Calculated properties

We ran rev-vdW-DF2 on substitutional Te on the Se site in freestanding 1T-ZrSe$_{2}$ monolayer and found that its charge state with the lowest formation energy at midgap E$_{F}$ is 0.00 e.
We ran r2SCAN+rVV10 on the reaction B-O + H2 → B-H + H-O of one molecule with one B-O bond in borophosphosilicate glass with a 3:2:14 molar ratio of boron to phosphorus to silicon (model composition Si$_{28}$B$_{6}$P$_{4}$O$_{75}$) (for cleavage of one typical 1.35 Å bond between the B under attack (bound to 3 O) and the departing O (bound to 1 B and 1 Si, bond angle 149°)) (remark: the glass is a bond-switching model) and found that its ΔE$_{ZPE}$ (free gas + empty glass → pre-reactive complex) is 0.08 eV.
We ran RPBE//rev-vdW-DF2 on iodine loss from adsorbed SiCl$_{2}$I$_{2}$ (SiCl$_{2}$I$_{2}$* → SiCl$_{2}$I* + I*) on the Mo/Si-terminated (110) slab of tetragonal MoSi$_{2}$ (remark: not checked against measurements) and found that its energy change of the surface reaction, each species adsorbed on its own is -0.63 eV.
We ran HSE06 on r2SCAN geometries on a Zn atom (neighbours O at 1.89, 1.98, 2.05 and 2.13 Å; nearest metal In at 2.83 Å; 2.56 Å from the defect) at interstitial H (charge 0; as H on metal; nearest metals Zn at 1.8 Å, Ga at 2.2 Å, Zn at 2.4 Å, Zn at 2.6 Å and Ga at 2.7 Å) in a-InGaZnO$_{4}$ (cooling rate 3 K/ps) (remark: a learned potential made the glass; the isotropic part lacks core polarization; this form is never the stable one in HSE06) and found that its A$_{iso}$(⁶⁷Zn) is -12.5 MHz, its principal ⁶⁷Zn HFCC (smallest in magnitude) is -12.1 MHz, its intermediate-magnitude principal value of the ⁶⁷Zn hyperfine tensor is -12.5 MHz and its ⁶⁷Zn hyperfine principal value (largest in magnitude) is -12.8 MHz.
When wurtzite GaN with 4.17% La on the cation sublattice (zero stress, one Ga$_{46}$La$_{2}$N$_{48}$ special quasirandom structure (SQS)) is calculated with r²SCAN (remark: not checked against measurements), the static dielectric constant perpendicular to c at fixed strain is 10.41 and the static relative permittivity ε$_{r}$ along c at constant strain is 11.55.
When the (111) CTB in cubic gallium monoarsenide (#216) (rotation-type twin, free-carrier density 10×10²⁰ e⁻/cm³) is calculated with LDA on r2SCAN geometries (remark: not checked against measurements), the fault energy per unit area is 14.6 mJ/m².
When the gas-phase dissociative ionization e⁻ + MoCl(CO)4 → MoCl(CO)3 + CO⁺ + 2 e⁻ is calculated with B2GP-PLYP-D3(BJ)//ωB97X-D3(BJ) (remark: not checked against measurements), the thermochemical threshold at 0 K is 15.11 eV.
When monoclinic hafnium(IV) oxide (#14) (baddeleyite-type, setting with a < b < c and β = 100°) is calculated with r²SCAN, the unit-cell edge length a is 5.109 angstrom, the b lattice parameter is 5.180 angstrom, the lattice constant c is 5.281 angstrom and the angle β between lattice vectors a and c is 99.51 °.